Calculated properties

r2SCAN+rVV10 run on InLaMgTe₄ in I-4, #82 finished: volume = 33.4 Å³ per atom